First-principles data

Compound  Symmetry  Functional  Magnetic moment [μB per atom]
palladium dibromide  C2/m  r2SCAN+rVV10  0.00
Cs3SbSe3  P213  r2SCAN+rVV10  0.00